Computed values

| crystal | space group | system | functional | energy relative to the unstrained cell [meV/atom] | mean in-plane stress, positive in tension [GPa] |
|---|---|---|---|---|---|
| Au6PdPt | P4/mmm, tetragonal | under biaxial strain of -2.4% in the (001) plane | MACE-MPA-0 (machine-learned potential) | 7.536 | -3.117 |
| GaIn3Te2Se2 | C2, monoclinic | under biaxial strain of +1.5% in the (010) plane | DFT-PBEsol | 2.209 | 0.863 |
| AlGa5In2N8 | Cm, monoclinic | under biaxial strain of +3% in the (100) plane | GFN1-xTB (tight binding) | 13.58 | 5.020 |
| Si2GeO6 | C2, monoclinic | under biaxial strain of +0.8% in the (010) plane | rigid-ion Morse (force field) | 0.477 | 0.681 |